Simulation summary

compound  method  remark  segregation energy from the energetically most favorable site in bulk rhodium (negative if exothermic) [eV]
diffusion of ruthenium along the Σ3 (111)[1-10] symmetrical tilt grain boundary in face-centered cubic rhodium  DFT (r2SCAN)  this method missed its lab check; not relaxed in its magnetic state  -0.02